Calculated properties

1. Ga₅AsSb₄ (Imm2): MACE-MPA-0 (machine-learned potential) (remark: without LO-TO splitting) highest-frequency Γ mode without LO–TO splitting 222 cm^-1
2. Ni3Sn2Sb2 (C2/m): PET-OMat-S (machine-learned potential) (remark: without LO-TO splitting) highest-frequency Γ mode without LO–TO splitting 229 cm^-1
3. AgCoSi₄ (R-3m): SevenNet-0 (machine-learned potential) (remark: doubtful: it relaxed to a cell whose proportions differ from the given one's by over 8%; without LO-TO splitting) highest-frequency Γ mode without LO–TO splitting 401 cm^-1
4. Hf₃Se₅Te (R3): PBE+D3(BJ) (remark: without LO-TO splitting) highest-frequency Γ mode without LO–TO splitting 215 cm^-1
5. Na₂Se₃ (Cmc2₁): DFT-PBEsol (remark: without LO-TO splitting) highest-frequency Γ mode without LO–TO splitting 234 cm^-1
6. MoSeTe (P63mc): DFT (LDA) (remark: without LO-TO splitting) highest-frequency Γ mode without LO–TO splitting 325 cm^-1
7. GaInSb₂ (Cm): PET-OMat-S (machine-learned potential) (remark: without LO-TO splitting) highest-frequency Γ mode without LO–TO splitting 129 cm^-1
8. Cd₂SrPSb (P3m1): DFT-PBEsol (remark: without LO-TO splitting) highest-frequency Γ mode without LO–TO splitting 215 cm^-1
9. Bi₂Ba₂O₂Se₃ (C2/m): DFT-PBEsol (remark: without LO-TO splitting) highest-frequency Γ mode without LO–TO splitting 526 cm^-1
10. In₄Ni (Ccce): DFT-PBEsol (remark: without LO-TO splitting) highest-frequency Γ mode without LO–TO splitting 193 cm^-1
11. GaInSSe (R3m): PBE+D3(BJ) (remark: without LO-TO splitting) highest-frequency Γ mode without LO–TO splitting 300 cm^-1
12. Ga₄In₂Au₃ (P-3m1): MACE-MPA-0 (machine-learned potential) (remark: without LO-TO splitting) highest-frequency Γ mode without LO–TO splitting 143 cm^-1